Computed values

[HSE06-D3(BJ)] α-cristobalite SiO₂(101) with a surface NH₂ density of 4.9 nm⁻², band of the symmetric N-H stretch of weakly hydrogen-bonded NH2 bonded to Si (the lower in wavenumber of 2 such; 4 modes per cell) at the reacting site before the step N-H* + HfCl4 → N-HfCl3* + HCl, lateral cell size 1.6 nm² (remark: not checked against measurements; one of several forms of this termination): IR intensity per cell with the field normal to the surface = 23 km/mol
[r2SCAN+rVV10] (0001)-oriented β-Si₃N₄ with 6.0 NH₂ and 6.0 NH surface species per nm², band of the antisymmetric Mo-F stretch of F bonded to Mo (mixed with the wag of NH2 bonded to Si; motion of the slab's own bonds; 5 modes per cell) at the reacting site before the step N-MoF5* + NH3 → N-MoF4(NH2)* + HF (earlier: MoF6 binds at N-H and loses F as HF; one surface proton had also moved), lateral cell size 1.5 nm² (remark: not checked against measurements; less sure, as it couples to atoms that were held): IR intensity per cell with the field normal to the surface = 70 km/mol
[DFT (PBEsol)] H-terminated Si(100)-(2×1) (one H per dimer atom), band of the Si-Si stretch of Si bonded to three C and Si (mixed with the motion of the slab's own bonds; one mode per cell) at the reacting site after the step Si-H* + SiMe3(NMe2) → Si-SiMe3* + HNMe2, lateral cell size 1.2 nm² (remark: not checked against measurements; the product may have lower forms; less sure, as it couples to atoms that were held): IR intensity per cell with the field normal to the surface = 0.1 km/mol
[rev-vdW-DF2] hydroxylated α-Al₂O₃(0001) surface with 15.3 bridging OH groups per nm², band of the Mo-O stretch of O bonded to Mo (one mode per cell) at the reacting site after the step O-H* + MoOCl4 → O-MoOCl3* + HCl, lateral cell size 1.4 nm² (remark: not checked against measurements; the product may have lower forms): IR intensity per cell with the field normal to the surface = 5.4 km/mol